We ran r²SCAN-D4//ωB97X-D3(BJ) on the gas-phase dissociation AlH3(thf) → AlH2(thf) + H (thf: tetrahydrofuran) (remark: not checked against measurements) and found that its bond dissociation energy at 0 K is 3.52 eV.
We ran RPBE on SiH3 on the bare tungsten (110) surface (coverage 0.88 per nm², intact) (remark: partly dissociated, with a bond stretched by over 18%) and found that its shortest bond from adsorbate Si to surface W is 2.52 Å.
When the gas-phase electron-impact dissociative ionization Al(CF3)Cl2 + e⁻ → CF3⁺ + AlCl2 + 2e⁻ is calculated with PBE0-D3(BJ)//ωB97X-D3(BJ) (remark: not checked against measurements), the thermochemical threshold energy at 0 K is 12.12 eV.
We ran DD-PBE0 on HSE06 geometries on an oxygen divacancy in baddeleyite (zirconium oxide) (charge -1, spin 1/2, on the O site with 4 Zr at a mean 2.21 Å and the O site with 4 Zr at a mean 2.21 Å, about Ci symmetry, nucleus: Zr with 7 O at 2.05 to 2.28 Å, 4.07 Å from the atom with the most spin, mean of 2 alike) (remark: hardly checked against measurements for such a metal; much of the isotropic part may be the PAW potential's error; the isotropic part is numerically unsure by about 3 MHz; the orbital term is left out, and may be large; the isotropic part lacks core polarization) and found that its isotropic ⁹¹Zr hyperfine coupling a is -2.36 MHz.
When a 3-atom Mn cluster on bare TiN(100) (unreacted with the surface) is calculated with r²SCAN+rVV10 (remark: this method missed its lab check; its magnetic state differs between methods), the energy of the heaped or upright form less the flat-lying form is 0.36 eV.
When Si–N bond cleavage by H2O, aided by H2PO4⁻(aq), in the Si(NH2)2(OH)-NHSiH3 cluster model of silicon nitride (3 further explicit waters, etchant at 1 mol/L, associative path) is calculated with LC-ωPBE-D3(BJ)/SMD//B3LYP-D4 (remark: this method missed its lab check; probably overstates the barrier, as another protonated group would leave first; ωB97M-V's Si-N barriers are far below those from measured etch rates), the Gibbs energy barrier at 25 °C (largest rise from the reactants or any minimum reached first) is 51.7 kJ/mol and the log10 of the Eyring rate per bond in s⁻¹ (25 °C, 1 mol/L of etchant) is 3.7.
When B on the O site in anatase titanium(IV) oxide is calculated with HSE06 + a hydrogenic model with r²SCAN's band mass (remark: the host's gap is unsure), the transition level above valence band (+4/+3) is 3.61 eV, the transition level below conduction band (+4/+3) is 0.07 eV, the transition level above valence band (+3/+2) is 3.64 eV, the transition level below conduction band (+3/+2) is 0.04 eV, the transition level above valence band (+2/+1) is 3.66 eV and the transition level below conduction band (+2/+1) is 0.02 eV.
We ran rev-vdW-DF2 on Si-terminated CoSi2(111) with an adlayer of SiF (1.12 nm² cell) (remark: not checked against measurements) and found that its mean formation energy per adsorbate (11.7 per nm², against HF(g), SiH4(g) and H2(g)) is -1.36 eV.